Simulation summary

compound	symmetry	theory	remark	mixing enthalpy (reference states: Nb and W, both in space group Im-3m) [meV atom⁻¹]
NbW	Pm-3m	PBEsol	doubtful: it includes the strain energy of another functional's geometry	-45.83